Computed values

Calculations on a N-on-O substitution (site 1 of 2) in ThHfSi$_2$O$_8$ (I$\bar{4}$m2) (1 of 24 replaced) with DFT (PBEsol) yield a net spin moment of the cell of 1 μB and a largest spin moment on one atom of 0.437 μB. Calculations on a 2D sheet of ordered BiBr$_{0.5}$I$_{2.5}$ with MS2 (remark: doubtful: it includes the strain energy of another functional's geometry) yield an energy of formation of -0.6 eV per atom.